Relaxed structures from a DFT study of gaseous ScCl3(NCMe); name: (acetonitrile)trichloroscandium

They can include metastable forms and fragments. An ion may have rearranged or come apart. Learned potentials proposed many of the starting structures.

The anion of ScCl3(NCMe) (2 C, 3 Cl, 3 H, 1 N and 1 Sc atoms, charge -1, doublet), relaxed in ωB97X-D3(BJ):
10
pbc="F F F"
Sc 0.844 0.959 1.199
Cl 0.942 -0.856 2.725
Cl -1.099 2.292 1.499
Cl 2.75 2.347 1.522
C -0.962 -1.057 -1.26
C 0.072 -0.204 -0.606
N 1.135 0.326 -0.853
H -1.925 -0.545 -1.219
H -1.059 -1.991 -0.704
H -0.698 -1.27 -2.302
